Computed values

r²SCAN+rVV10 run on oxygen difluoride (OF2) in Pnma finished: density = 2.28 g/cm³
r2SCAN meta-GGA run on Ti2MoCu in P4/mmm finished: interband ε2 (3 eV) = 18, interband ε2 (5 eV) = 13
r2SCAN meta-GGA run on AuTc(PO4)2 in P-1 finished: electrons per atom (filled shells, Au 5d) = 9.2, band centre from the valence band top (filled shells, Au 5d) = -2.84 eV, electrons per atom (filled shells, Tc 4d) = 4.7, band centre from the valence band top (filled shells, Tc 4d) = -3.72 eV, electrons per atom (filled shells, P 3p) = 1.0, band centre from the valence band top (filled shells, P 3p) = -6.56 eV
r²SCAN+rVV10 run on SrCaZnSbAs in Cmc21 finished: electrons per atom (filled shells, As 4s) = 1.8, band centre from the valence band top (filled shells, As 4s) = -10.56 eV, electrons per atom (filled shells, As 4p) = 4.8, band centre from the valence band top (filled shells, As 4p) = -2.22 eV